DFT results

Q: What does r2SCAN give for hexagonal InAlN2 (P-6m2) (at 16 GPa)?
A: The effective mass of electrons is 0.20 m₀.

Task: estimate the revPBE result for orthorhombic CaZnO2 (Cmmm).
Answer: effective mass of electrons 0.35 m₀

Q: What does PBE give for BaSnF6 (R-3) (+1.5% biaxial strain in the (0001) plane) (remark: doubtful: the cell may not be fully relaxed)?
A: The effective mass of electrons is 0.64 m₀.

Task: estimate the PBEsol result for monoclinic PdHgP4 (Pc) (remark: doubtful).
Answer: effective mass of electrons 0.47 m₀

Task: estimate the PBE result for Sr2HfZrO6 (Pmm2).
Answer: effective mass of electrons 0.59 m₀

Q: What does optB86b-vdW give for trigonal In3AlGa2P6 (P31m) (+2% biaxial strain in the (0001) plane)?
A: The effective mass of electrons is 0.14 m₀.

Q: What does GFN1-xTB (tight binding) give for rhombohedral GeSi4 (R3m)?
A: The effective mass of electrons is 0.35 m₀.

Q: What does PBE give for Au2BiSbSe4 (Cc) (on the lattice of Au2BiSbS4)?
A: The effective mass of electrons is 0.57 m₀.

Q: What does PBEsol give for orthorhombic bismuth niobate (Pnna) (+3% shear strain between [100] and [010])?
A: The effective mass of electrons is 0.98 m₀.

Q: What does PBEsol give for alpha-lithium metaborate (-2.25% uniaxial strain along [001], other dimensions held)?
A: The effective mass of electrons is 0.62 m₀.

Task: estimate the r2SCAN result for monoclinic GeSiO4 (Cc).
Answer: effective mass of electrons 0.52 m₀

Task: estimate the LDA result for orthorhombic ZrHf3O8 (Cmmm) (+5.4% shear strain between [001] and [100]).
Answer: effective mass of electrons 0.79 m₀

Q: What does PBE give for orthorhombic Zr3TiSe8 (Amm2) (remark: doubtful)?
A: The effective mass of electrons is 1.15 m₀.

Task: estimate the PBE+rVV10L result for trigonal ZrHf2S6 (P-3m1).
Answer: effective mass of electrons 0.62 m₀

Task: estimate the WC result for rhombohedral KBiO2 (R-3m).
Answer: effective mass of electrons 0.33 m₀

Q: What does PBEsol give for orthorhombic Pd3Nb2Se8 (Pbam) (+1% biaxial strain in the (001) plane)?
A: The effective mass of electrons is 0.45 m₀.

Task: estimate the PBEsol result for delafossite CuYO2 (R-3m).
Answer: effective mass of electrons 0.63 m₀

Task: estimate the r2SCAN+D3(BJ) result for monoclinic CsKGe2Br6 (Pm) (-2% uniaxial strain along [100]).
Answer: effective mass of electrons 0.55 m₀

Q: What does PBE+D3(BJ) give for SbPF10 (P-1) (on the lattice of BiPF10)?
A: The effective mass of electrons is 1.28 m₀.

Q: What does PBE give for rhombohedral ZrSn3S8 (R-3m)?
A: The effective mass of electrons is 0.48 m₀.

Q: What does PBEsol give for tetragonal MgCdZn2O4 (P-42m)?
A: The effective mass of electrons is 0.16 m₀.

Task: estimate the PBEsol+U result for an atomically thin sheet of lead titanate (remark: doubtful).
Answer: effective mass of electrons 1.70 m₀

Q: What does PBE give for monoclinic Si2GeN4 (P21/m)?
A: The effective mass of electrons is 0.42 m₀.

Q: What does PBE give for rhombohedral Zr8O13 (R-3) (remark: doubtful)?
A: The effective mass of electrons is 0.75 m₀.

Q: What does PBEsol give for orthorhombic InAlAsP (Pmm2) (-3% biaxial strain in the (001) plane)?
A: The effective mass of electrons is 0.30 m₀.

Task: estimate the LDA result for an atomically thin sheet of In2TeSe.
Answer: effective mass of electrons 0.16 m₀

Task: estimate the PBE+D3 result for Janus SnSSe (+2.4% uniaxial strain along [11-20]).
Answer: effective mass of electrons 0.36 m₀

Q: What does PBEsol give for monoclinic CdZnW2O8 (P2) (+3% shear strain between [001] and [010]) (remark: doubtful)?
A: The effective mass of electrons is 1.88 m₀.

Task: estimate the PBE result for monoclinic SnSi2O6 (C2) (at 6 GPa).
Answer: effective mass of electrons 0.53 m₀

Q: What does PBE give for rhombohedral PbSc2B2O7 (R32) (remark: doubtful)?
A: The effective mass of electrons is 1.95 m₀.

Task: estimate the r2SCAN result for cubic magnesium oxide (Fm-3m).
Answer: effective mass of electrons 0.35 m₀

Q: What does PBE give for α-tungsten trioxide (P4/ncc) (-3% biaxial strain in the (100) plane) (remark: doubtful)?
A: The effective mass of electrons is 0.28 m₀.
When unstrained WO3 (P21/c) is measured, the electron mass is 0.9 m_e (298 K, approximate value).